DFT results

Ni2B [I4/mcm], neutral B interstitial, 24-atom cell, Ni-rich by optB86b-vdW (remark: doubtful: it includes the strain energy of another functional's geometry) => defect formation energy 3.32 eV
CaF2 [Pnma], (001) surface, 10.4 Å film by GGA-PBE (remark: doubtful: it includes the strain energy of another functional's geometry) => surface energy 0.47 J/m²; vs measured: CaF2 (phase not stated): surface energy = 0.45 J/m² (78 K)